Formula	Space group	Case	Theory	Result
BiInO2	#62	-	r²SCAN+rVV10	crystal density 8.89 g/cc; energy relative to the most stable decomposition products 61 meV/atom; E_coh 4.14 eV per atom; DOS at the Fermi level 0.13 per eV per atom
SnTa3S6	P63/mcm	(0001) surface	r²SCAN+rVV10	electron work function 4.25 eV